Crystal, Symmetry, Theory, Result
Rb₄U₃O₈(AsO₄)₂, "P2₁/m, No. 11", r2SCAN, K0 42 GPa
KNaSmNbO₅, "P4/nmm, No. 129", r2SCAN, energy separation between the two highest valence bands 0.40 eV
difluorochloronium hexafluoroarsenate ((ClF₂)(AsF₆)), "C2/c, No. 15", r2SCAN+rVV10, K/μ 2.18; longitudinal wave speed cL 2.72 km s⁻¹; S-wave velocity VS 1.45 km s⁻¹; average acoustic velocity 1.62 km s⁻¹; ΘD 201 K; κ_min 0.54 W m-1 K-1
PdZn₅, "Cmmm, No. 65", r2SCAN, ε1 at 633 nm -16; imaginary relative permittivity (2nk) at 633 nm 19
C₆H₈CuN₆O₈, "P2₁/c, No. 14", r2SCAN+rVV10, N 2p orbital occupancy per atom 3.4; occupied N 2p band centre relative to the VBM -6.22 eV; H 1s orbital occupancy per atom 0.5; occupied H 1s band centre relative to the VBM -8.10 eV
KFe₂PdBr₈, "Cm, No. 8", HSE06, size of the largest magnetic moment inside any iron atomic sphere 3.88 Bohr magnetons; size of the largest magnetic moment inside any palladium atomic sphere 1.08 Bohr magnetons; size of the largest magnetic moment inside any bromine atomic sphere 0.14 Bohr magnetons
HgGeS, "P3m1, No. 156", GW (G₀W₀@r2SCAN), computed band gap 1.36 eV
LaMgCuIn, "F-43m, No. 216", r2SCAN, ratio of absorption cross-section to particle volume for a small sphere suspended in water at wavelengths of 400 to 700 nm 16 μm²/μm³; ratio of absorption cross-section to particle volume for a small sphere suspended in water at wavelengths of 700 to 1350 nm 4.6 μm²/μm³
Rb₂BiPuSe₄, "P2/m, No. 10", r2SCAN+rVV10, mh* (∥ b) 0.61 m_0
AgGa₅Se₈, "C2, No. 5", r2SCAN, density-of-states mass of conduction electrons 0.18 m_0; conduction band effective density of states Nc at 300 K 1.9e+18 cm⁻³; gap to the next-higher conduction band 1.04 eV; effective mass (holes) 0.93 m_0; valence band DOS mass 1.0 m_0; effective density of states at the valence band edge at 300 K 2.7e+19 cm⁻³
MnPt5, Cmmm, r2SCAN, Mn-3d N(EF) per eV per Mn atom 0.16; Pt-5d N(EF) per eV per Pt atom 0.82
Rh₂ZnB, "R3m, No. 160", r2SCAN, average volume of rhodium atoms by Bader partitioning 15.3 Å3; average volume of zinc atoms by Bader partitioning 12.7 Å3; average volume of boron atoms by Bader partitioning 6.1 Å3
HfPt₂Ga₂, "Pmmn, No. 59", r2SCAN, imaginary part of the interband dielectric function at 3 eV 11; imaginary part of the interband dielectric function at 5 eV 9.9
GdOs₂Al₂B, "P4/mmm, No. 123", r2SCAN, ε1 at 633 nm 2.5; imaginary relative permittivity (2nk) at 633 nm 14
AgAl5Te8, P-42m, r2SCAN+rVV10, average Ag Bader charge 0.12 e; average Al Bader charge 1.97 e; average Te Bader charge -1.24 e
Fe₅Ni₆Ir, "Immm, No. 71", r2SCAN, shortest Fe–Ni distance 2.49 Å; shortest Fe–Fe distance 2.51 Å; shortest Fe–Ir distance 2.54 Å
Fe₂Ni₂Pd₃, "C2/m, No. 12", r2SCAN, modulus of rigidity (G) 64.0 GPa; Young's modulus 172 GPa; Poisson's coefficient ν 0.34; crystallographic density Dx 9.96 g/cm3; bulk modulus B 183 GPa; universal anisotropy factor AU 1.2
NaNS₂O₄F₂, "P2₁/c, No. 14", r2SCAN, computed direct gap Eg^dir 6.52 eV
Fe₂V₂O₇, "C2/m, No. 12", r2SCAN+U, volume 12.3 Å3/atom
C₆H₁₀GdN₃O₁₁P₂, "C2/c, No. 15", HSE06, computed direct gap Eg^dir 4.94 eV
Ca₂LaNbO₆, "P2₁/c, No. 14", r2SCAN, zz component of the Ca electric-field-gradient tensor in its principal axis system -3.23 ×10²¹ V/m²; (Vxx − Vyy)/Vzz at the Ca site 0.74; magnitude of the Ca quadrupole coupling constant 3.18 MHz; max. NQR freq. (Ca) 0.643 MHz; zz component of the La electric-field-gradient tensor in its principal axis system -16.3 ×10²¹ V/m²; (Vxx − Vyy)/Vzz at the La site 0.67
fergusonite gadolinium tantalate, "C2/c, No. 15", HSE06, computed direct gap Eg^dir 5.91 eV; computed Eg^SOC 5.72 eV
SrY₂Ni₉, "R-3m, No. 166", r2SCAN, K0 129 GPa
YNi5P2, Immm, r2SCAN, width of the energy range where the principal components of Re ε differ in sign 0.00 eV; average imaginary part of the interband relative permittivity (800–2500 nm) 35